formula, case, functional, remark, result
a free-standing (100) film of 6 cation layers cut from polar orthorhombic (Pca21) HfO2, "polar axis c, with 1 × (O replaced by 2 F) on each face per 25 Å² cell", PBEsol on r2SCAN+rVV10 geometries, not checked against measurements, "surface formation energy (mean of both faces, relative to the crystal and free HF and H2O at 0 K) 0.07 J/m^2; relative energy (references: monoclinic P21/c bulk, free HF and free H2O, 0 K) 78.3 meV per cation; relative energy of the parent bulk polymorph, referenced to bulk monoclinic P21/c 60.0 meV per cation; ΔE per O → 2 F exchange vs. the bare slab (HF in, H2O out, negative if favorable) -2.465 eV; magnitude of the vacuum potential step across the slab 0.00 eV"
a free-standing (110) film of 7 cation layers cut from cubic (Fm-3m) ZrO2, "bare, held to its symmetry", r2SCAN on r2SCAN+rVV10 geometries, not checked against measurements; keeps its phase only while its symmetry is held, surface formation energy (mean of both faces) 1.54 J/m^2; E − E(bulk monoclinic P21/c) 669.0 meV per cation; magnitude of the vacuum potential step across the slab 0.00 eV